Relaxed structures from a DFT study of these cases:
- C on Si's site with added F near the interface of nitrided SiO2 on the polar faces of 4H-SiC
- C on Si's site near the interface of nitrided SiO2 on the polar faces of 4H-SiC

They can include metastable forms and reference structures, such as a clean host or a free molecule. Learned potentials proposed many of the starting structures, and made any amorphous part.

A periodic cell (C84FH3N13O62Si121, charge -3), relaxed in r2SCAN:
284
Lattice="11.0972 0 0 -0.4268 11.089 0 -0.4669 -0.38 26.8402" pbc="T T T"
C 7.959 0.722 0.544
C 2.003 2.085 0.72
C 3.267 7.316 0.705
C 0.19 7.975 0.702
C 10.102 2.964 0.798
C 6.317 6.539 0.774
N 4.979 1.401 0.92
C 1.189 5.087 0.86
N 8.357 8.808 0.893
N 5.386 9.584 0.86
N 2.427 10.275 0.936
N 10.521 10.996 0.895
N 7.067 3.632 0.966
N 4.167 4.311 0.969
N 9.229 5.85 1.001
Si 9.702 1.156 1.324
Si 5.006 7.877 1.308
Si 10.028 9.316 1.325
Si 7.082 10.024 1.276
Si 1.553 0.348 1.39
Si 6.65 1.929 1.373
Si 3.735 2.614 1.391
Si 0.737 3.364 1.445
Si 2.919 5.545 1.438
Si 8.029 7.099 1.428
Si 1.973 8.58 1.357
Si 4.118 10.78 1.379
Si 8.749 4.162 1.451
Si 5.814 4.795 1.462
Si -0.18 6.278 1.488
C 9.644 1.159 3.198
C 4.974 7.795 3.206
C 1.969 8.532 3.24
C 10.11 9.271 3.224
C 7.108 10.051 3.188
C 4.125 10.752 3.245
C 1.553 0.411 3.256
C 6.677 1.882 3.251
C 3.681 2.617 3.266
C 0.714 3.368 3.29
C 8.8 4.114 3.3
C 5.825 4.844 3.315
C 2.858 5.604 3.281
C -0.142 6.322 3.322
C 7.959 7.08 3.288
Si 6.256 0.163 3.896
Si 3.27 0.888 3.917
Si 0.258 1.636 3.9
Si 8.375 2.378 3.91
Si 5.383 3.104 3.949
Si 2.424 3.872 3.931
Si 10.516 4.595 3.95
Si 7.525 5.35 3.945
Si 4.555 6.084 3.925
Si 1.569 6.82 3.931
Si 9.67 7.572 3.93
Si 6.679 8.32 3.879
Si 3.69 9.029 3.884
Si 0.708 9.783 3.924
Si 8.816 10.517 3.865
C 0.2 1.629 5.732
C 6.274 0.149 5.781
C 3.314 0.851 5.771
C 8.366 2.377 5.791
C 5.377 3.095 5.833
C 2.428 3.935 5.759
C 10.496 4.623 5.798
C 7.511 5.35 5.812
C 4.561 6.086 5.799
C 1.564 6.838 5.809
C 9.664 7.585 5.802
C 6.677 8.303 5.776
C 3.703 9.008 5.775
C 0.725 9.792 5.816
C 8.814 10.501 5.758
Si 9.659 1.14 6.399
Si 8.796 4.113 6.42
Si 5.804 4.821 6.444
Si 2.848 5.596 6.425
Si -0.155 6.344 6.425
Si 7.96 7.071 6.428
Si 4.981 7.793 6.429
Si 10.121 9.309 6.433
Si 7.123 10.015 6.417
Si 4.148 10.726 6.42
Si 1.585 0.481 6.497
Si 6.669 1.872 6.452
Si 3.617 2.592 6.51
Si 0.703 3.372 6.499
Si 1.997 8.554 6.46
F 1.884 2.211 7.153
C 9.697 1.142 8.278
C 6.698 1.832 8.333
C 0.459 3.615 8.329
C 8.714 4.121 8.28
C 5.771 4.792 8.329
C 2.846 5.559 8.302
C -0.166 6.428 8.289
C 7.967 7.062 8.318
C 4.999 7.756 8.319
C 2.04 8.526 8.35
C 10.147 9.341 8.324
C 7.153 9.994 8.309
C 4.212 10.661 8.293
C 1.707 0.382 8.427
C 3.715 2.474 8.438
Si 8.008 0.639 8.93
Si 10.032 2.911 8.854
Si 7.068 3.574 8.929
Si 1.092 5.161 8.877
Si 9.262 5.816 8.909
Si 6.256 6.518 8.941
Si 0.313 8.092 8.945
Si 8.444 8.793 8.937
Si 5.455 9.467 8.939
Si -0.045 -0.013 8.955
Si 4.955 1.28 9.004
Si 4.056 4.253 8.968
Si 3.283 7.264 8.953
Si 2.518 10.291 9.022
C 2.68 1.449 9.212
C 2.179 1.945 10.58
C 10.073 2.82 10.704
C 1.182 5.124 10.74
C 8.021 0.61 10.841
C 7.137 3.577 10.836
C 9.286 5.791 10.824
C 6.293 6.52 10.846
C 8.445 8.767 10.842
C -0.076 -0.094 10.869
C 5.062 1.313 10.894
Si 0.814 3.26 10.886
C 4.148 4.299 10.884
C 3.308 7.245 10.874
C 0.304 8.024 10.869
C 5.452 9.454 10.86
C 2.482 10.167 10.928
Si 9.736 1.141 11.423
Si 8.88 4.045 11.402
Si 8.013 7.03 11.422
Si 1.655 0.356 11.495
Si 6.741 1.846 11.452
Si 3.751 2.541 11.455
Si 5.869 4.795 11.469
Si 2.852 5.52 11.473
Si -0.096 6.267 11.452
Si 5.009 7.728 11.487
Si 2.017 8.462 11.502
Si 10.15 9.282 11.472
Si 7.151 9.983 11.453
Si 4.181 10.691 11.495
C 0.822 3.247 12.698
C 9.76 1.15 13.336
C 6.733 1.86 13.338
C 8.937 4.029 13.333
C 8.027 7.033 13.303
C 3.734 2.572 13.382
C 5.934 4.805 13.401
C 2.853 5.474 13.426
C -0.098 6.222 13.423
C 5 7.694 13.428
C 1.998 8.444 13.408
C 10.144 9.287 13.403
C 7.148 9.986 13.359
C 4.18 10.675 13.4
C 1.634 0.378 13.512
Si 0.407 1.814 13.811
Si 2.244 3.695 13.8
Si -0.311 4.329 13.755
Si 8.456 2.344 13.922
Si 7.698 5.301 13.908
Si 9.711 7.547 13.941
Si 3.718 8.948 13.95
Si 8.845 10.537 13.946
Si 6.296 0.135 13.96
Si 3.369 0.857 14.019
Si 5.46 3.1 13.984
Si 4.577 5.935 14.043
Si 6.731 8.237 13.971
Si 1.591 6.688 14.075
Si 0.75 9.716 14.074
C 0.761 3.289 15.066
O 7.97 5.415 15.541
H 6.75 8.224 15.456
O 8.441 2.191 15.578
O 3.524 8.892 15.586
O 8.597 10.727 15.598
N 6.346 0.395 15.721
O 3.674 0.947 15.661
O 4.574 5.669 15.703
N 9.545 7.73 15.673
N 5.41 3.086 15.766
N 0.762 9.398 15.846
N 1.642 6.752 15.881
Si 7.971 0.754 16.188
H 0.717 3.29 16.154
Si 5.096 1.448 16.298
Si 2.153 8.394 16.288
Si 9.012 6.277 16.42
Si 5.026 4.477 16.717
O 10.371 5.399 16.744
Si -0.598 8.736 16.7
Si 0.623 6.224 17.186
O 6.12 5.153 17.735
O 8.243 6.738 17.748
O 7.972 0.876 17.779
O 3.92 3.92 17.826
O 0.039 7.65 17.752
O 2.599 8.385 17.832
O 9.767 9.643 17.842
O 4.937 1.509 17.928
Si 6.886 6.339 18.506
O 1.167 5.635 18.634
Si 4.005 2.579 18.737
O 5.978 7.678 18.675
O 0.284 0.625 18.816
O 2.522 1.968 18.952
Si 10.012 10.444 19.211
Si 7.64 0.386 19.264
O 6.041 10.344 19.309
Si 2.478 8.836 19.353
O 2.082 10.405 19.379
Si 1.725 0.723 19.553
Si 5.55 8.838 19.721
O 9.01 -0.256 19.8
O 7.429 5.825 19.939
Si 0.68 6.376 20.027
O 3.962 8.773 19.988
O 7.417 1.73 20.137
O 10.134 6.227 20.128
O 1.445 7.831 20.112
O 4.604 2.813 20.218
O -0.377 9.798 20.564
Si 8.795 5.532 20.754
O 8.915 3.9 20.864
O 6.24 8.456 21.127
O 1.408 0.865 21.154
Si 7.907 2.713 21.337
O 1.169 5.658 21.403
Si 5.109 2.625 21.736
Si 0.198 10.68 21.824
O 6.533 3.392 21.888
O 5.427 1.083 22.14
O 8.555 6.142 22.222
O 7.581 10.438 22.163
O 8.636 1.847 22.498
Si 6.592 9.214 22.494
O 10.507 0.059 22.758
O 3.971 3.131 22.75
O 1.248 9.922 22.796
Si 8.953 0.34 23.013
Si 1.269 5.8 23.008
O 5.285 9.817 23.22
O 2.312 6.953 23.441
O 7.315 8.168 23.443
Si 5.269 0.248 23.523
O 1.825 4.393 23.546
Si 7.715 6.615 23.5
O 6.387 5.706 23.672
O -0.123 6.135 23.741
O 3.704 0.25 23.842
Si 3.17 3.671 24.044
Si 2.023 10.386 24.157
O 8.605 0.017 24.572
O 4.572 7.327 24.635
O 6.135 0.872 24.753
O 4.19 4.69 24.77
Si 5.28 5.879 24.835
O 8.623 6.56 24.809
Si 2.979 7.548 24.786
O 2.581 9.089 24.91
O 1.487 0.16 25.107
O 2.626 2.54 25.055
Si 10.108 6.066 25.119
O -0.073 2.179 25.204
O 8.256 2.37 25.33
O 9.947 4.478 25.44
Si 7.585 0.872 25.533
Si 1.399 1.673 25.703
Si 9.711 2.923 25.836
O 2.528 6.736 26.111
O -0.306 7.171 26.118
O 6.098 5.906 26.21
H 0.767 4.714 26.611

A periodic cell (C84FH3N13O62Si121, charge -2, net moment 1 μB), relaxed in r2SCAN:
284
Lattice="11.0972 0 0 -0.4268 11.089 0 -0.4669 -0.38 26.8402" pbc="T T T"
C 7.96 0.721 0.544
C 2.004 2.082 0.719
C 3.268 7.314 0.702
C 0.191 7.972 0.699
C 10.104 2.962 0.797
C 6.32 6.535 0.772
N 4.981 1.398 0.922
C 1.191 5.084 0.861
N 8.359 8.806 0.895
N 5.389 9.581 0.86
N 2.429 10.272 0.938
N 10.522 10.993 0.896
N 7.069 3.628 0.97
N 4.17 4.307 0.971
N 9.23 5.847 1.004
Si 9.703 1.155 1.317
Si 5.008 7.874 1.3
Si 10.03 9.314 1.319
Si 7.084 10.023 1.27
Si 1.555 0.346 1.382
Si 6.652 1.925 1.369
Si 3.736 2.611 1.384
Si 0.739 3.36 1.44
Si 8.751 4.158 1.445
Si 2.921 5.542 1.432
Si 8.031 7.096 1.423
Si 1.974 8.577 1.353
Si 4.121 10.776 1.371
Si 5.816 4.792 1.457
Si -0.179 6.275 1.482
C 9.647 1.156 3.197
C 4.976 7.793 3.205
C 1.972 8.529 3.243
C 10.112 9.269 3.225
C 7.11 10.048 3.189
C 4.128 10.748 3.242
C 1.556 0.407 3.255
C 6.679 1.878 3.254
C 3.684 2.613 3.265
C 0.716 3.364 3.29
C 8.801 4.111 3.299
C 5.827 4.841 3.316
C 2.86 5.601 3.279
C -0.141 6.319 3.32
C 7.961 7.077 3.288
Si 6.257 0.158 3.891
Si 3.274 0.883 3.905
Si 0.26 1.631 3.892
Si 8.379 2.375 3.902
Si 5.384 3.102 3.942
Si 2.427 3.869 3.923
Si 10.517 4.592 3.941
Si 7.527 5.347 3.94
Si 4.557 6.082 3.919
Si 1.57 6.815 3.923
Si 9.672 7.569 3.924
Si 6.681 8.317 3.873
Si 3.694 9.026 3.878
Si 0.709 9.781 3.916
Si 8.818 10.514 3.859
C 0.202 1.621 5.731
C 6.274 0.145 5.787
C 3.321 0.844 5.763
C 8.372 2.375 5.789
C 5.377 3.092 5.835
C 2.434 3.932 5.758
C 10.497 4.621 5.792
C 7.514 5.347 5.812
C 4.563 6.084 5.798
C 1.565 6.831 5.805
C 9.666 7.582 5.802
C 6.679 8.3 5.776
C 3.706 9.007 5.78
C 0.728 9.791 5.819
C 8.815 10.498 5.758
Si 9.662 1.135 6.393
Si 6.677 1.873 6.431
Si 8.8 4.113 6.415
Si 5.807 4.821 6.438
Si 2.852 5.593 6.417
Si -0.156 6.339 6.419
Si 7.961 7.069 6.423
Si 4.985 7.789 6.424
Si 1.995 8.544 6.437
Si 10.12 9.305 6.428
Si 7.126 10.01 6.412
Si 4.146 10.726 6.418
Si 1.594 0.479 6.481
Si 3.62 2.584 6.494
Si 0.699 3.375 6.483
F 1.899 2.194 7.117
C 9.709 1.139 8.276
C 6.72 1.845 8.32
C 0.476 3.598 8.316
C 8.724 4.121 8.279
C 5.771 4.789 8.328
C 2.848 5.548 8.299
C -0.166 6.417 8.287
C 7.967 7.062 8.317
C 4.995 7.761 8.318
C 2.026 8.5 8.335
C 10.15 9.342 8.324
C 7.148 9.997 8.309
C 4.187 10.684 8.323
C 1.742 0.406 8.464
C 3.693 2.446 8.468
Si 8.022 0.634 8.933
Si 10.044 2.911 8.852
Si 7.082 3.59 8.932
Si 1.092 5.15 8.876
Si 9.261 5.816 8.912
Si 6.256 6.522 8.943
Si 0.296 8.076 8.949
Si 8.44 8.793 8.939
Si 5.452 9.469 8.949
Si -0.046 -0.018 8.968
Si 5.046 1.304 8.985
Si 4.062 4.257 8.981
Si 3.289 7.248 8.956
Si 2.497 10.19 9.003
C 2.51 1.62 9.162
C 2.164 1.961 10.598
C 10.075 2.821 10.704
C 1.181 5.123 10.741
C 8.02 0.613 10.84
C 7.138 3.579 10.836
C 9.285 5.792 10.825
C 6.292 6.522 10.846
C 8.442 8.768 10.842
C -0.081 -0.096 10.873
C 5.056 1.314 10.878
Si 0.796 3.278 10.926
C 4.151 4.305 10.888
C 3.305 7.245 10.872
C 0.302 8.023 10.868
C 5.451 9.455 10.862
C 2.481 10.171 10.912
Si 9.733 1.143 11.432
Si 8.88 4.048 11.411
Si 8.011 7.031 11.427
Si 1.644 0.351 11.497
Si 6.741 1.849 11.455
Si 3.756 2.553 11.456
Si 5.873 4.8 11.477
Si 2.85 5.522 11.482
Si -0.1 6.267 11.461
Si 5.008 7.727 11.493
Si 2.014 8.461 11.504
Si 10.145 9.278 11.479
Si 7.151 9.983 11.459
Si 4.184 10.689 11.494
C 0.815 3.254 12.72
C 9.756 1.152 13.338
C 6.727 1.862 13.333
C 8.934 4.03 13.337
C 8.024 7.036 13.304
C 3.729 2.573 13.373
C 5.932 4.808 13.402
C 2.85 5.477 13.428
C -0.1 6.225 13.426
C 4.997 7.697 13.427
C 1.996 8.449 13.401
C 10.141 9.289 13.402
C 7.144 9.988 13.358
C 4.176 10.679 13.391
C 1.633 0.382 13.499
Si 0.402 1.816 13.822
Si 2.242 3.699 13.813
Si -0.317 4.334 13.775
Si 8.45 2.345 13.927
Si 7.696 5.304 13.915
Si 9.707 7.551 13.949
Si 3.715 8.951 13.949
Si 6.293 0.138 13.963
Si 3.368 0.859 14.017
Si 5.457 3.103 13.988
Si 4.575 5.937 14.049
Si 6.729 8.239 13.975
Si 8.84 10.538 13.951
Si 1.588 6.693 14.082
Si 0.747 9.717 14.075
C 0.762 3.287 15.081
O 7.973 5.42 15.542
H 6.744 8.23 15.459
O 8.432 2.19 15.577
O 3.518 8.902 15.581
O 8.59 10.73 15.597
N 6.338 0.398 15.716
O 3.668 0.949 15.653
O 4.571 5.669 15.703
N 9.539 7.738 15.674
N 5.402 3.088 15.762
N 0.76 9.404 15.839
N 1.644 6.761 15.878
Si 7.963 0.754 16.195
H 0.722 3.284 16.169
Si 5.088 1.45 16.301
Si 2.151 8.403 16.294
Si 9.011 6.284 16.426
Si 5.025 4.48 16.724
O 10.374 5.407 16.734
Si -0.601 8.745 16.702
Si 0.624 6.23 17.189
O 6.124 5.157 17.73
O 8.241 6.744 17.75
O 0.041 7.658 17.745
O 7.961 0.876 17.782
O 3.92 3.921 17.827
O 2.6 8.393 17.832
O 9.769 9.655 17.838
O 4.929 1.511 17.926
Si 6.886 6.342 18.513
O 1.169 5.64 18.631
Si 4.002 2.582 18.744
O 5.975 7.678 18.678
O 0.282 0.631 18.82
O 2.52 1.973 18.956
Si 10.012 10.449 19.216
Si 7.636 0.385 19.271
O 6.036 10.344 19.311
Si 2.477 8.841 19.358
O 2.08 10.409 19.377
Si 1.724 0.727 19.56
Si 5.548 8.838 19.726
O 9.007 -0.26 19.798
O 7.432 5.821 19.939
Si 0.682 6.376 20.031
O 3.96 8.774 19.991
O 7.418 1.73 20.141
O 10.137 6.224 20.126
O 1.442 7.832 20.108
O 4.609 2.815 20.219
O -0.376 9.8 20.564
Si 8.798 5.529 20.757
O 8.919 3.899 20.866
O 6.241 8.456 21.13
O 1.41 0.863 21.16
Si 7.91 2.713 21.342
O 1.176 5.657 21.404
Si 5.112 2.626 21.739
Si 0.199 10.677 21.828
O 6.536 3.392 21.893
O 5.428 1.083 22.142
O 8.558 6.143 22.223
O 7.581 10.439 22.165
O 8.64 1.846 22.502
Si 6.592 9.214 22.497
O 10.509 0.054 22.762
O 3.974 3.132 22.752
O 1.25 9.917 22.799
Si 8.956 0.339 23.013
Si 1.276 5.799 23.009
O 5.285 9.816 23.224
O 2.321 6.95 23.442
O 7.316 8.169 23.446
Si 5.267 0.247 23.523
Si 7.716 6.617 23.5
O 1.826 4.392 23.552
O 6.389 5.707 23.673
O -0.117 6.138 23.74
O 3.704 0.249 23.846
Si 3.173 3.671 24.045
Si 2.024 10.382 24.157
O 8.608 0.018 24.574
O 4.576 7.326 24.656
O 6.132 0.871 24.757
O 4.192 4.689 24.777
Si 5.284 5.875 24.837
O 8.625 6.56 24.81
Si 2.982 7.546 24.788
O 2.581 9.087 24.917
O 1.488 0.155 25.111
O 2.63 2.54 25.059
Si 10.111 6.067 25.113
O -0.072 2.177 25.205
O 8.254 2.373 25.335
O 9.951 4.48 25.445
Si 7.584 0.873 25.527
Si 1.402 1.671 25.696
Si 9.712 2.924 25.831
O 2.522 6.734 26.114
O -0.304 7.17 26.119
O 6.106 5.895 26.213
H 0.768 4.71 26.611

A periodic cell (C84FH3N13O62Si121, charge -1), relaxed in r2SCAN:
284
Lattice="11.0972 0 0 -0.4268 11.089 0 -0.4669 -0.38 26.8402" pbc="T T T"
C 7.978 0.699 0.536
C 2.025 2.06 0.709
C 3.29 7.294 0.69
C 0.211 7.947 0.7
C 10.126 2.939 0.794
C 6.343 6.513 0.765
N 5.414 9.557 0.845
N 5.005 1.377 0.912
C 1.214 5.06 0.858
N 8.38 8.781 0.892
N 2.45 10.248 0.927
N 10.54 10.967 0.891
N 7.097 3.606 0.976
N 4.196 4.288 0.965
N 9.254 5.822 1.012
Si 9.72 1.13 1.302
Si 5.032 7.852 1.285
Si 1.997 8.555 1.341
Si 10.05 9.288 1.31
Si 7.105 10 1.255
Si 4.145 10.751 1.349
Si 1.576 0.322 1.362
Si 6.676 1.901 1.359
Si 3.759 2.59 1.365
Si 0.762 3.335 1.428
Si 8.778 4.133 1.445
Si 5.842 4.773 1.448
Si 2.947 5.524 1.416
Si 8.053 7.073 1.418
Si -0.155 6.248 1.481
C 1.577 0.381 3.24
C 9.663 1.128 3.188
C 6.701 1.855 3.248
C 3.709 2.592 3.25
C 5 7.772 3.197
C 1.994 8.506 3.235
C 10.13 9.24 3.221
C 7.13 10.023 3.182
C 4.154 10.721 3.219
C 0.744 3.336 3.285
C 8.833 4.085 3.31
C 5.855 4.823 3.312
C 2.888 5.585 3.268
C -0.116 6.286 3.33
C 7.984 7.053 3.29
Si 8.835 10.485 3.849
Si 6.277 0.134 3.878
Si 3.303 0.854 3.874
Si 0.276 1.6 3.868
Si 8.399 2.348 3.896
Si 5.411 3.084 3.92
Si 2.457 3.854 3.898
Si 10.554 4.555 3.945
Si 7.557 5.323 3.937
Si 4.585 6.064 3.908
Si 1.596 6.795 3.915
Si 9.696 7.539 3.921
Si 6.703 8.295 3.866
Si 3.717 9.005 3.864
Si 0.727 9.754 3.895
C 3.37 0.796 5.719
C 0.189 1.581 5.71
C 2.47 3.948 5.735
C 6.295 0.125 5.782
C 8.384 2.35 5.79
C 5.412 3.088 5.816
C 10.55 4.569 5.828
C 7.556 5.319 5.818
C 4.595 6.072 5.796
C 1.588 6.819 5.806
C 9.694 7.539 5.808
C 6.701 8.277 5.776
C 3.724 8.986 5.774
C 0.732 9.756 5.8
C 8.827 10.465 5.756
Si 1.594 0.425 6.423
Si 9.657 1.101 6.382
Si 6.685 1.858 6.421
Si 3.671 2.587 6.436
Si 0.762 3.312 6.428
Si 8.838 4.076 6.416
Si 5.843 4.812 6.428
Si 2.884 5.598 6.405
Si -0.119 6.301 6.42
Si 7.984 7.045 6.423
Si 5.005 7.778 6.418
Si 2.009 8.535 6.427
Si 10.128 9.268 6.418
Si 7.136 9.989 6.407
Si 4.165 10.707 6.398
F 1.999 2.105 6.875
C 9.681 1.103 8.277
C 6.678 1.862 8.317
C 8.845 4.077 8.293
C 5.831 4.8 8.322
C 2.881 5.575 8.299
C -0.119 6.294 8.301
C 7.987 7.041 8.321
C 4.998 7.776 8.316
C 2.007 8.541 8.332
C 10.142 9.279 8.317
C 7.131 9.992 8.308
C 4.146 10.722 8.313
C 1.627 0.497 8.426
C 3.602 2.558 8.43
C 0.808 3.271 8.416
Si 7.978 0.63 8.937
Si 10.121 2.819 8.891
Si 7.131 3.584 8.94
Si 1.186 5.071 8.915
Si 9.277 5.798 8.936
Si 6.268 6.537 8.948
Si 8.424 8.779 8.944
Si 5.423 9.495 8.949
Si -0.096 -0.067 8.96
Si 4.959 1.361 8.963
C 2.057 2.06 9.007
Si 4.108 4.307 8.973
Si 3.288 7.291 8.96
Si 0.303 8.025 8.956
Si 2.436 10.274 8.98
C 2.036 2.086 10.599
C 10.072 2.829 10.741
C 7.985 0.632 10.842
C 7.133 3.596 10.84
C 1.173 5.123 10.778
C 9.276 5.8 10.844
C 6.278 6.545 10.848
C 8.418 8.779 10.844
C -0.122 -0.094 10.865
C 4.996 1.354 10.858
C 4.146 4.343 10.881
C 3.283 7.277 10.875
C 0.283 8.025 10.871
C 5.419 9.483 10.858
C 2.437 10.228 10.891
Si 0.737 3.333 11.11
Si 3.695 2.6 11.427
Si 8.862 4.061 11.443
Si 7.994 7.046 11.442
Si 1.592 0.406 11.465
Si 9.702 1.144 11.455
Si 6.698 1.87 11.451
Si 5.864 4.824 11.486
Si 2.847 5.55 11.507
Si -0.115 6.283 11.493
Si 4.99 7.753 11.499
Si 1.99 8.5 11.499
Si 10.119 9.284 11.485
Si 7.122 9.998 11.462
Si 4.147 10.722 11.482
C 0.758 3.305 12.848
C 6.688 1.883 13.325
C 8.002 7.056 13.313
C 9.725 1.169 13.356
C 3.683 2.603 13.355
C 8.906 4.049 13.367
C 5.909 4.832 13.406
C 2.83 5.505 13.448
C 4.973 7.723 13.428
C 1.972 8.484 13.39
C 10.114 9.31 13.401
C 7.114 10.008 13.356
C 4.143 10.708 13.374
C 1.597 0.421 13.482
C -0.123 6.25 13.453
Si 0.365 1.835 13.89
Si 8.409 2.36 13.94
Si 2.219 3.731 13.881
Si -0.36 4.372 13.877
Si 7.668 5.328 13.934
Si 3.689 8.982 13.944
Si 6.258 0.159 13.959
Si 3.334 0.887 14.004
Si 5.419 3.125 13.983
Si 9.681 7.579 13.965
Si 6.703 8.262 13.982
Si 8.807 10.553 13.96
Si 4.557 5.965 14.065
Si 1.57 6.731 14.095
Si 0.721 9.748 14.07
C 0.739 3.301 15.178
H 6.717 8.254 15.465
O 3.632 0.974 15.636
O 8.386 2.197 15.585
O 7.956 5.451 15.554
O 3.494 8.942 15.572
O 8.551 10.738 15.6
N 6.299 0.412 15.708
O 4.561 5.694 15.713
N 9.511 7.775 15.682
N 5.362 3.106 15.752
N 0.737 9.44 15.83
N 1.633 6.803 15.88
Si 7.921 0.758 16.205
Si 5.051 1.468 16.296
H 0.715 3.285 16.267
Si 2.134 8.447 16.303
Si 8.992 6.32 16.442
Si 5.011 4.499 16.734
O 10.362 5.447 16.726
Si -0.62 8.781 16.706
Si 0.613 6.265 17.192
O 6.127 5.163 17.726
O 0.03 7.694 17.741
O 7.918 0.873 17.786
O 3.912 3.941 17.837
O 8.227 6.772 17.766
O 2.586 8.442 17.835
O 9.753 9.692 17.836
O 4.9 1.523 17.917
Si 6.876 6.345 18.529
O 1.164 5.667 18.621
O 5.956 7.673 18.695
O 0.287 0.651 18.824
Si 3.995 2.599 18.757
O 2.512 2.001 18.981
Si 10.01 10.475 19.221
Si 7.622 0.389 19.287
O 6.033 10.339 19.334
Si 2.469 8.864 19.373
O 2.084 10.435 19.402
Si 1.72 0.749 19.58
Si 5.539 8.834 19.746
O 9.008 -0.23 19.803
O 7.433 5.811 19.944
Si 0.681 6.386 20.034
O 3.95 8.777 20.004
O 7.407 1.741 20.145
O 10.139 6.224 20.122
O 1.432 7.846 20.108
O 4.628 2.821 20.219
O -0.378 9.811 20.559
Si 8.803 5.527 20.759
O 8.927 3.897 20.872
O 6.23 8.44 21.146
O 1.395 0.878 21.177
Si 7.917 2.713 21.348
O 1.185 5.659 21.397
Si 5.127 2.623 21.741
Si 0.2 10.676 21.831
O 6.547 3.392 21.909
O 5.44 1.078 22.14
O 8.572 6.147 22.223
O 7.585 10.426 22.157
O 8.65 1.834 22.498
Si 6.597 9.205 22.506
O 3.982 3.123 22.749
O 10.513 0.033 22.777
O 1.261 9.909 22.787
Si 8.959 0.324 23.006
Si 1.291 5.791 23.002
O 5.296 9.812 23.239
O 2.344 6.936 23.435
Si 5.275 0.245 23.522
O 1.835 4.382 23.544
Si 7.729 6.613 23.501
O 7.328 8.165 23.458
O 6.403 5.7 23.67
O -0.1 6.131 23.739
O 3.711 0.245 23.841
Si 3.183 3.664 24.039
Si 2.036 10.37 24.145
O 8.606 0.003 24.567
O 4.595 7.317 24.669
O 6.134 0.873 24.761
O 4.201 4.681 24.775
Si 5.299 5.862 24.833
O 8.638 6.545 24.812
Si 3 7.536 24.779
O 2.595 9.076 24.907
O 1.501 0.138 25.108
O 2.642 2.534 25.058
Si 10.125 6.052 25.106
O -0.06 2.161 25.201
O 8.266 2.361 25.337
O 9.97 4.466 25.448
Si 7.59 0.863 25.516
Si 1.417 1.655 25.682
Si 9.727 2.909 25.823
O 2.532 6.723 26.106
O -0.287 7.145 26.125
O 6.128 5.868 26.209
H 0.784 4.69 26.608
